the aqueous conversion of [MnCl2(H2O)4] (octahedral, sextet) to [MnCl2(H2O)2] (tetrahedral, sextet) (any H2O consumed or released counted as liquid water) was studied in ωB97M-V/SMD//B3LYP-D4 with no outer waters (remark: not checked against measurements), where its Gibbs energy change under standard-state conditions at 25 °C equals 5.5 kJ mol⁻¹. Within ωB97M-V/SMD//B3LYP-D4 with 12 explicit outer waters and a learned potential's vibrations, the aqueous conversion of [Zr(NO2)(OH)3(H2O)2] (octahedral, singlet, ligand bound by 1 O) to [Zr(NO2)(OH)3(H2O)] (octahedral, singlet, ligand bound by 2 O) (balanced by liquid water; ligand, in any protonation state: nitrite) (remark: not checked against measurements; unsure by about 10 kJ/mol) is found to have a Gibbs energy change under standard-state conditions at 25 °C of 25.0 kJ mol⁻¹. Within LC-ωPBE-D3(BJ)/SMD//B3LYP-D4 with no outer waters, the aqueous conversion of [Co(CHO2)(H2O)5]⁺ (octahedral, quartet, ligand bound by 1 carboxyl O) to [Co(CHO2)(H2O)4]⁺ (octahedral, quartet, ligand bound by 2 carboxyl O) (balanced by liquid water; ligand, in any protonation state: formate) (remark: not checked against measurements) is found to have a Gibbs energy change under standard-state conditions at 25 °C of 0.5 kJ mol⁻¹. Within PBE0-D3(BJ)/SMD//B3LYP-D4 with no outer waters, the aqueous conversion of [In(C3H11N2)(OH)(H2O)4]³⁺ (octahedral, singlet, ligand bound by 1 amine N, protonated at amine N) to [In(C3H10N2)(H2O)4]³⁺ (octahedral, singlet, ligand bound by 2 amine N) (balanced by liquid water; ligand, in any protonation state: 1,3-diaminopropane) (remark: not checked against measurements) is found to have a Gibbs energy change under standard-state conditions at 25 °C of -11.5 kJ mol⁻¹. Within LC-ωPBE-D3(BJ)/SMD//B3LYP-D4 with no outer waters, the aqueous conversion of [Cu(C2H3N3)2(H2O)3]²⁺ (square pyramidal, doublet, ligand bound by 2 ring N, protonated at ring N ×2) to [Cu(C2H3N3)2(H2O)4]²⁺ (octahedral, doublet, ligand bound by 2 ring N, protonated at ring N ×2) (balanced by liquid water; ligand, in any protonation state: 1,2,4-triazole) (remark: not checked against measurements) is found to have a Gibbs energy change under standard-state conditions at 25 °C of 14.5 kJ mol⁻¹. the aqueous conversion of [ZnF3(H2O)2]⁻ (trigonal bipyramidal, singlet) to [ZnF3(H2O)]⁻ (tetrahedral, singlet) (any H2O consumed or released counted as liquid water) was studied in PBE0-D3(BJ)/SMD//B3LYP-D4 with no outer waters (remark: not checked against measurements), where its Gibbs energy change under standard-state conditions at 25 °C equals -14.2 kJ mol⁻¹. Within ωB97M-V/SMD//B3LYP-D4 with 12 explicit outer waters and a learned potential's vibrations, the aqueous conversion of [Ga(C4H4O5)(H2O)3]⁺ (octahedral, singlet, ligand bound by 1 alcohol OH and 2 carboxyl O, protonated at coordinated alcohol O) to [Ga(C4H4O5)(H2O)4]⁺ (octahedral, singlet, ligand bound by 1 alcohol O and 1 carboxyl O, protonated at carboxyl O) (balanced by liquid water; ligand, in any protonation state: L-malate) (remark: not checked against measurements; unsure by about 10 kJ/mol) is found to have a Gibbs energy change under standard-state conditions at 25 °C of 5.0 kJ mol⁻¹. the aqueous conversion of [Zr(C2O4)(OH)2(H2O)3] (pentagonal bipyramidal, singlet, ligand bound by 2 carboxyl O) to [Zr(C2O4)(OH)2(H2O)2] (octahedral, singlet, ligand bound by 2 carboxyl O) (balanced by liquid water; ligand, in any protonation state: oxalate) was studied in LC-ωPBE-D3(BJ)/SMD//B3LYP-D4 with no outer waters (remark: not checked against measurements), where its Gibbs energy change under standard-state conditions at 25 °C equals -3.6 kJ mol⁻¹. the aqueous conversion of [FeCl2(H2O)4] (octahedral, quintet) to [FeCl2(H2O)3] (trigonal bipyramidal, quintet) (any H2O consumed or released counted as liquid water) was studied in PBE0-D3(BJ)/SMD//B3LYP-D4 with no outer waters (remark: not checked against measurements), where its Gibbs energy change under standard-state conditions at 25 °C equals -13.4 kJ mol⁻¹. Within PBE0-D3(BJ)/SMD//B3LYP-D4 with no outer waters, the aqueous conversion of [Co(OH)2(H2O)4] (octahedral, quartet) to [Co(OH)2(H2O)2] (tetrahedral, quartet) (balanced by liquid water) (remark: not checked against measurements) is found to have a Gibbs energy change under standard-state conditions at 25 °C of -21.7 kJ mol⁻¹. the aqueous conversion of [MoO3(H3SiO4)2(H2O)]²⁻ (distorted octahedral, singlet, ligand bound by 2 O, protonated at O ×6) to [MoO2(H3SiO4)2(OH)2]²⁻ (octahedral, singlet, ligand bound by 2 O, protonated at O ×6) (balanced by liquid water; ligand, in any protonation state: silicate) was studied in r²SCAN-D4/SMD//B3LYP-D4 with no outer waters (remark: not checked against measurements), where its Gibbs energy change under standard-state conditions at 25 °C equals 9.3 kJ mol⁻¹. the aqueous conversion of [Mg(C4H4O6)(H2O)5] (octahedral, singlet, ligand bound by 1 carboxyl O, protonated at alcohol O ×2) to [Mg(C4H4O6)(H2O)4] (octahedral, singlet, ligand bound by 1 alcohol OH and 1 carboxyl O, protonated at alcohol O and coordinated alcohol O) (balanced by liquid water; ligand, in any protonation state: L-tartrate) was studied in LC-ωPBE-D3(BJ)/SMD//B3LYP-D4 with no outer waters (remark: not checked against measurements), where its Gibbs energy change under standard-state conditions at 25 °C equals -4.5 kJ mol⁻¹. the aqueous conversion of [Ni(NH2OH)(H2O)5]²⁺ (octahedral, triplet, ligand bound by 1 amine N, protonated at O on N) to [Ni(NH2OH)(H2O)5]²⁺ (octahedral, triplet, ligand bound by 1 O on N, protonated at amine N) (ligand, in any protonation state: hydroxylamine) was studied in PBE0-D3(BJ)/SMD//B3LYP-D4 with no outer waters (remark: not checked against measurements), where its Gibbs energy change under standard-state conditions at 25 °C equals 7.0 kJ mol⁻¹. the aqueous conversion of [Y(SO4)(H2O)7]⁺ (square antiprismatic, singlet, ligand bound by 1 sulfuryl O) to [Y(SO4)(H2O)8]⁺ (tricapped trigonal prismatic, singlet, ligand bound by 1 sulfuryl O) (balanced by liquid water; ligand, in any protonation state: sulfate) was studied in PBE0-D3(BJ)/SMD//B3LYP-D4 with no outer waters (remark: not checked against measurements), where its Gibbs energy change under standard-state conditions at 25 °C equals 18.5 kJ mol⁻¹. Within LC-ωPBE-D3(BJ)/SMD//B3LYP-D4 with no outer waters, the aqueous conversion of [Pb(NH2OH)2(H2O)3]²⁺ (roughly square pyramidal, singlet, ligand bound by 1 O on N and 1 amine N, protonated at O on N and amine N) to [Pb(NH2OH)2(H2O)]²⁺ (trigonal pyramidal, singlet, ligand bound by 2 O on N, protonated at amine N ×2) (balanced by liquid water; ligand, in any protonation state: hydroxylamine) (remark: not checked against measurements) is found to have a Gibbs energy change under standard-state conditions at 25 °C of -3.8 kJ mol⁻¹. the aqueous conversion of [Mn(HO2)(OH)(H2O)4] (octahedral, sextet, ligand bound by 1 O, protonated at O) to [Mn(HO2)(OH)(H2O)3] (trigonal bipyramidal, sextet, ligand bound by 1 O, protonated at O) (balanced by liquid water; ligand, in any protonation state: peroxide) was studied in LC-ωPBE-D3(BJ)/SMD//B3LYP-D4 with no outer waters (remark: not checked against measurements), where its Gibbs energy change under standard-state conditions at 25 °C equals -14.5 kJ mol⁻¹.